First-principles data

YScN$_2$ (P4/mmm) by rSCAN (remark: doubtful) => effective mass of electrons 0.23 m₀
Ba$_2$AlNbO$_6$ (P4/mmm) by PW91 (remark: doubtful: the gap is so narrow that the bands may be inverted) => effective mass of electrons 0.40 m₀
GeC$_5$ (P3m1), under biaxial strain of +2.4% in the (0001) plane, other dimensions fixed by DFT (PBEsol) => effective mass of electrons 0.44 m₀
Na$_2$MnF$_6$ (Fm-3m) by DFT (PBEsol) (remark: doubtful) => effective mass of electrons 6.47 m₀
VAsO$_5$ (P-1), under biaxial strain of +3% in the (001) plane, other dimensions fixed by vdW-DF2 => effective mass of electrons 3.10 m₀
Cs$_2$BiSbTe$_4$ (C2/m) by DFT (r2SCAN) => effective mass of electrons 0.17 m₀
ZrSiO$_4$ (I4$_1$/amd) by DFT (r2SCAN) (remark: doubtful) => effective mass of electrons 3.38 m₀
Ga2Al3BN6 (P3m1) by DFT (PBE) => effective mass of electrons 0.31 m₀
Sc2GaAlO6 (R3) by DFT (PBE) => effective mass of electrons 2.30 m₀
Y$_2$CdSe$_4$ (P3m1), P = 1 GPa by DFT (PBEsol) => effective mass of electrons 0.75 m₀
forsterite (Mg2SiO4) (Pnma), -3% uniaxial strain along [100] by DFT (PBEsol) => effective mass of electrons 0.41 m₀
CrMoO$_6$ (P2$_1$/m) by DFT (PBE) => effective mass of electrons 1.76 m₀
ordered W$_{0.25}$Mo$_{0.75}$S$_2$ (P-6m2), lattice fixed to that of WMo$_3$Se$_8$ by rev-vdW-DF2 => effective mass of electrons 0.60 m₀
SrMgFeH$_6$ (F-43m) by DFT (PBEsol) => effective mass of electrons 0.87 m₀
GeSc4Te7 (P-3m1) by rev-vdW-DF2 => effective mass of electrons 0.61 m₀
CdSiO$_3$ (Cm), lattice fixed to that of ZnSiO$_3$ by DFT (r2SCAN) => effective mass of electrons 0.34 m₀
ordered MgSi$_{0.75}$Ge$_{0.25}$N$_2$ (P1) by DFT (PBEsol) => effective mass of electrons 0.33 m₀
BiMn$_2$VO$_7$ (Cm), -2% biaxial strain parallel to (001) by LAK => effective mass of electrons 1.43 m₀
ScPb$_2$SbO$_6$ (P4/mmm), +2.4% biaxial strain parallel to (100) by r2SCAN+rVV10 => effective mass of electrons 0.30 m₀
GeBi$_2$Se$_2$Te$_2$ (R3m) by rVV10 (remark: doubtful: the gap is so narrow that the bands may be inverted) => effective mass of electrons 0.12 m₀
PbAl$_2$TiO$_6$ (R32) by DFT (PBE) => effective mass of electrons 1.63 m₀
TiGeSiO$_6$ (P2), uniaxially strained by -3% along [010], zero transverse strain by DFT (PBEsol) => effective mass of electrons 3.14 m₀
ordered InBr$_{0.5}$I$_{0.5}$ (Cm), +1% biaxial strain parallel to (001) by DFT (LDA) => effective mass of electrons 0.18 m₀
In$_2$Al$_3$BN$_6$ (Cm) by DFT (PBEsol) => effective mass of electrons 0.25 m₀
BaFe$_2$TiO$_6$ (R3), uniaxial [0001] strain of +1% by SCAN (remark: doubtful) => effective mass of electrons 4.78 m₀
Lu$_4$GaNbO$_{10}$ (Cc) by DFT (PBE) => effective mass of electrons 0.55 m₀
ordered Ba$_{0.5}$Ca$_{0.5}$ZrO$_3$ (Fm-3m) by DFT (r2SCAN) => effective mass of electrons 0.52 m₀
TiSi$_2$O$_6$ (C2), lattice fixed to that of Si$_2$GeO$_6$ by RPBE (remark: doubtful) => effective mass of electrons 4.55 m₀
CuAu-ordered GaAlN2 (P-4m2) by PW91 => effective mass of electrons 0.25 m₀
Al$_6$PAs$_3$Sb$_2$ (Cm) by DFT (PBE) => effective mass of electrons 0.36 m₀
ordered Sn$_{0.5}$Ge$_{0.25}$Si$_{0.25}$O$_2$ (C2), -0.5% biaxial strain parallel to (001) by DFT (PBE) => effective mass of electrons 0.48 m₀
Sc$_3$Al$_2$GaN$_6$ (R3) by DFT (PBE) => effective mass of electrons 0.29 m₀